Computed values

According to LAK on r²SCAN geometries, a Ga atom (bonded to 5 O; 3.90 Å from the defect) at an O vacancy holding one H (charge -1; as H on metal; the missing O was bonded to 3 Ga; nearest metals Ga at 1.6 Å, Ga at 1.9 Å, Ga at 2.1 Å, Ga at 3.2 Å and Ga at 3.4 Å) in amorphous-phase Ga2O3 (remark: such values missed their lab check; a learned potential made the glass; metals trap two of the electrons) has a ⁷¹Ga QCC (C_Q) of 14.0 MHz.
According to DFT-r2SCAN, a Ga atom (bonded to 4 O at 1.84 to 1.89 Å) in a-Ga-Zn-O (cation ratio Ga:Zn = 5:1) (non-defective cell, melt-quench realization 4) (remark: such values missed their lab check; a learned potential made the glass) has a ⁷¹Ga QCC (C_Q) of 12.2 MHz and an asymmetry parameter of the nuclear quadrupole interaction of 0.63.
At the DFT-r2SCAN level, a Ga atom (bonded to 4 O at 1.82 to 1.90 Å) in a-Ga-Zn-O (cation ratio Ga:Zn = 2:1) (non-defective cell, melt-quench realization 5) (remark: such values missed their lab check; a learned potential made the glass) shows a ⁷¹Ga QCC (C_Q) of 18.9 MHz and an asymmetry parameter of the nuclear quadrupole interaction of 0.65.
At the DFT-r2SCAN level, a Ga atom (bonded to 5 O; 3.56 Å from the defect) at interstitial H (charge -1; as H on metal; nearest metals Ga at 1.5 Å, Ga at 2.7 Å, Ga at 2.9 Å, In at 3.2 Å and Ga at 3.3 Å) in a-In-Ga-O (cation ratio In:Ga = 1:5) (remark: such values missed their lab check; a learned potential made the glass; usually not the lowest form at this charge; includes a lasting rearrangement of the glass) shows a ⁷¹Ga QCC (C_Q) of -17.3 MHz and an asymmetry parameter of the nuclear quadrupole interaction of 0.86.
At the HSE06 on r²SCAN geometries level, a Ga atom (bonded to 4 O; to 5 O without the defect; 2.27 Å from the defect) at an O vacancy holding one H (charge +1; as H on metal; the missing O was bonded to 3 Ga; nearest metals Ga at 1.9 Å, Ga at 2.3 Å, Ga at 2.7 Å, Ga at 2.9 Å and Ga at 2.9 Å) in a-In-Ga-O (cation ratio In:Ga = 1:2) (remark: such values missed their lab check; a learned potential made the glass) shows a ⁷¹Ga QCC (C_Q) of 25.3 MHz.
According to LAK on r²SCAN geometries, a Ga atom (bonded to 4 O; 3.97 Å from the defect) at interstitial H (charge -1; as a hydroxyl; nearest metals Ga at 2.5 Å, Zn at 2.6 Å, Zn at 2.7 Å, Ga at 2.7 Å and Ga at 3.6 Å) in amorphous Ga-Zn oxide (Ga:Zn = 1:1) (remark: such values missed their lab check; a learned potential made the glass; metals trap two of the electrons; includes a lasting rearrangement of the glass) has a ⁷¹Ga QCC (C_Q) of -8.5 MHz.
According to DFT-r2SCAN, a Ga atom (bonded to 4 O at 1.83 to 1.88 Å) (the 3rd highest in coupling of 5 such) in In-Ga-Zn oxide (amorphous, 2:3:1 metal atomic ratio) (non-defective cell, melt-quench realization 3) (remark: such values missed their lab check; a learned potential made the glass) has a ⁷¹Ga QCC (C_Q) of 14.1 MHz and an asymmetry parameter of the nuclear quadrupole interaction of 0.35.
According to HSE06 on r²SCAN geometries, a Ga atom (bonded to 5 O; to 4 O without the defect; 3.68 Å from the defect) at an O vacancy (charge 0; the missing O was bonded to 3 Ga; nearest metals Ga at 1.4 Å, Ga at 1.7 Å, Ga at 2.0 Å, Ga at 3.3 Å and Ga at 3.7 Å) in In-Ga-Zn oxide (amorphous, 1:4:1 metal atomic ratio) (remark: such values missed their lab check; a learned potential made the glass; includes a lasting rearrangement of the glass) has a ⁷¹Ga QCC (C_Q) of -12.2 MHz.